First-principles data

RhSnSbO6 (P42nm) by r2SCAN -> electron eff. mass (ab plane) 0.43 mₑ, electron effective mass along [001] 0.54 mₑ